Simulation summary

HSE06 gives Co_{Cu} in 2H delafossite copper aluminum oxide (1/8 substitution) a computed largest spacing between adjacent energy levels near the Fermi level of 2.464 eV, a computed electronic gap between occupied and empty levels of 2.464 eV, a M_tot per cell of 2 μ_B and a largest atomic spin magnetic moment of 2.053 μ_B.
GGA-PBEsol gives V_{Ga}⁰ in Al₂GaInN₄ [#121] (calculated in a cell of 32 atoms) a M_tot per cell of 3 μ_B and a largest atomic spin magnetic moment of 0.510 μ_B.
r²SCAN gives Mg_{In} in Au₅InMn [#123] (1/4 substitution) a density of electronic states g(E) within roughly 0.4 eV on either side of the Fermi level of 0.372 states/eV per atom, a spin polarization near the Fermi level of -15.33 %, a M_tot per cell of 18.42 μ_B and a largest atomic spin magnetic moment of 4.459 μ_B.
r²SCAN gives As substituting for Sn in RuAgSn4 [Fmmm] (1 in 16) an a-axis lattice constant of 9.438 Å, a lattice parameter b of 9.422 Å, a length of lattice vector c of 11.45 Å, an average distance from the dopant site to its 13 nearest neighbors of 3.168 Å and a relative change in volume per atom of -0.914 %.
r2SCAN+rVV10 gives NiPdSb(110) surface [#216] (6.2 Å thick film) a surface energy γ of 1.40 J/m².
HSE06 gives Zn_{Al}⁰ in AlBaPdZn [#160] (32-atom host supercell, chemical potentials taken from the elemental phases) (remark: doubtful: it includes the strain energy of another functional's geometry) a formation energy E_f of 0.29 eV.
GGA-PBEsol predicts that Ir₃Rh(111) surface [#221] (4.4 Å thick film) (remark: doubtful) has a density of electronic states g(E) within roughly 0.2 eV on either side of the Fermi level of 1.330 states/eV per atom.
r²SCAN predicts that LaNiGa3 [I-4m2] has a computed Eg of 0.00 eV.
PET-OMat-S (machine-learned potential) gives Cd₂MnNiZn₄ [#123] an E_form of 0.04 eV/atom.
GGA-PBEsol predicts that NbO₈TaY₂ [#3] has an effective mass of electrons of 2.59 mₑ.
r²SCAN gives the (110) surface of MoPt2Ag [P4/mmm] (5.9 Å film) a density of electronic states g(E) within roughly 0.2 eV on either side of the Fermi level of 0.590 states/eV per atom.
GGA-PBEsol gives Al₇Hg₂InSb₈Te₂ [#6] an effective mass of electrons of 0.06 mₑ.
SevenNet-l3i5 (machine-learned potential) gives Fe₂NaSb₂(100) surface [#139] (3.5 Å thick film) a surface energy γ of 0.71 J/m².
rev-vdW-DF2 predicts that CsPdBr3 [C2/m] has a direction-averaged hole mass mh (harmonic mean) of 2.340 mₑ.
PBEsol+DMFT predicts that the (10-10) surface of Cu2FeAlO4 [P-3m1] (7.3 Å film) has a maximum long-time d-shell magnetic moment in the paramagnetic phase of 4.745 μ_B and a highest instantaneous on-site magnetic moment of the d electrons of 4.769 μ_B.
r²SCAN gives Ge_{Sn} in kesterite AgCuSe₄SnZn (1/4 substitution) a substitution energy of 0.44 eV.